Simulation summary

tetragonal InPS4 (space group I-4) | r2SCAN+rVV10 | bulk modulus: 26 GPa
CrTiTaO6 (space group P42nm) | DFT (r2SCAN) | bulk modulus: 234 GPa
tetragonal Na7SBr2 (space group P4/mmm) | r2SCAN+rVV10 | contrast of the reflectance between polarisations at 633 nm: 1 points
Mg4Nb2WO12 (space group R-3), temperature: 300 | DFT (r2SCAN) | lattice thermal conductivity in its best direction at 300 K by the Boltzmann equation in r2SCAN: 5.71 W/(m K) | mean lattice thermal conductivity with one isotope of each element at 300 K by the Boltzmann equation in r2SCAN: 5.65 W/(m K) | share of the heat-carrying phonons' scattering that is by four-phonon collisions at 300 K by the Boltzmann equation in r2SCAN: 4.4 % | free path beyond which half of the heat is carried at 300 K by the Boltzmann equation in r2SCAN: 41.7 nm | lattice thermal conductivity along a at 300 K by the Boltzmann equation in r2SCAN: 5.58 W/(m K) | lattice thermal conductivity along b at 300 K by the Boltzmann equation in r2SCAN: 5.58 W/(m K)
tetragonal TlAgZn2O4 (space group I-42m) | DFT (r2SCAN) | net moment: 0.00 μB/atom
rhombohedral Cu4Co3AlO8 (space group R-3m), gap: HSE06, wavelength: 248, period: 100, width: 28, height: 150 | Meep, on r2SCAN+U with the gap of HSE06 | wire-grid extinction ratio at 248 nm: 53.4 dB | wire-grid transmittance at 248 nm: 47 %
Ba4MgSnNb2O12 (space group R-3m) | DFT (r2SCAN) | net moment: 0.00 μB/atom
orthorhombic RaNiO3 (space group Imma) | hybrid DFT (HSE06) | energy of formation: -1.57 eV/atom
orthorhombic CsSn3As3 (space group Pnma) | hybrid DFT (HSE06) | net moment: 0.00 μB/atom
CrSi12As6 (space group R-3), no spin | DFT (r2SCAN) | volume: 21.5 Å³/atom
triclinic Mg11Zn(NO3)2(OH)14F8 (space group P1) | hybrid DFT (HSE06) | theoretical least direct gap: 4.70 eV
trigonal MoSeS (space group P-3m1) | r2SCAN+D4 | volume: 19.4 Å³/atom